DFT results

According to r²SCAN on r²SCAN+rVV10 geometries, a C atom (in C13H17HfO; bonded to 3 H and C; one of 2 alike) of the adsorbed product of the step O-H* + Hf(MeCp)2Me(OMe) → O-Hf(MeCp)2(OMe)* + CH4 on (101)-oriented α-cristobalite SiO2 with a single-silanol surface concentration of 4.9 × 10¹⁴ cm⁻² (at a coverage of 0.61/nm²) (remark: the product may have lower forms) has a Bader charge on C in the ground state of -0.03 e, a q_Bader(C) with the core hole (hole charge included) of -1.13 e, a Bader electrons gained by the adsorbate upon core-hole creation (overestimates the charge transfer) of 0.06 and a difference between the highest and lowest initial-state C 1s shifts of like atoms of 0.25 eV. According to r²SCAN on r²SCAN+rVV10 geometries, a C atom (in C4H4S; bonded to H and C, and to 3 Mo of the surface) of reacted thiophene (rearranged) on bare (110)-oriented molybdenum surface (at a coverage of 0.89/nm²) (remark: other products may be lower) has a Bader charge on C in the ground state of -0.65 e, a q_Bader(C) with the core hole (hole charge included) of -1.30 e and a Bader electrons gained by the adsorbate upon core-hole creation (overestimates the charge transfer) of 0.91. According to r²SCAN on r²SCAN+rVV10 geometries, a C atom (bonded to 2 H, C and S) of intact adsorbed HexSH on bare (110)-oriented tungsten surface (at a coverage of 0.88/nm²) (remark: at best metastable, as a reacted form is lower) has a Bader charge on C in the ground state of -0.11 e, a q_Bader(C) with the core hole (hole charge included) of -1.10 e and a Bader electrons gained by the adsorbate upon core-hole creation (overestimates the charge transfer) of 0.69. At the r²SCAN on r²SCAN+rVV10 geometries level, a C atom (bonded to 3 H and C; 0.2 Å above the adsorbate-free surface's top heavy atom; one of 2 alike) of intact adsorbed InEt3 on clean amorphous InGaZnO4 (at a coverage of 0.86/nm²) (remark: one small patch, and a learned potential made the glass; at best metastable, as a reacted form is lower) shows a Bader charge on C in the ground state of 0.04 e, a q_Bader(C) with the core hole (hole charge included) of -1.12 e and a Bader electrons gained by the adsorbate upon core-hole creation (overestimates the charge transfer) of 0.10.